transition-state theory on RPBE//r²SCAN+rVV10 predicts that the etch step (*O)SiF3 + CF2(g) → SiF3-CF2-*O (CF2 inserting into the Si-O back bond; once the site has reacted with 2 HF) on a-SiO2 with 4.1 F atoms/nm² (initial bond lengths at the reacting Si: Si–F 1.56, 1.57 and 1.57, Si–O 1.60 Å, cleaved bond 1.60 Å, 1.45 nm² supercell) (remark: r2SCAN+rVV10 missed its lab check on barriers; one patch of a glass that a learned potential made; one site of one small amorphous model; the surface is metastable, as it has a lower form) has a log10 of the reaction rate per free site in s⁻¹ from the gas phase at 1 Torr and 25 °C of -28.7, a log10 of the reaction rate per free site in s⁻¹ from the gas phase at 1 Torr and 250 °C of -16.5 and a log10 of the reaction rate per free site in s⁻¹ from the gas phase at 1 Torr and 600 °C of -9.9.